Simulation summary

GFN1-xTB (tight binding) predicts that a neutral Si-on-C antisite in GeSiC (P-3m1) (24-atom cell) has a DOS within ~0.4 eV of E_F of 0.125 states/eV per atom.
r2SCAN meta-GGA predicts that a Pt_Pd center (next to 2 Bi, 2 Mn and 8 Pd) in MnPd₆Bi (P4/mmm) (sublattice concentration 1/24) has a DOS within ~0.4 eV of E_F of 0.594 states/eV per atom, a near-E_F spin polarization of -1.88 %, a total spin magnetic moment of the cell of 19.68 μB and a largest atomic spin magnetic moment of 4.328 μB.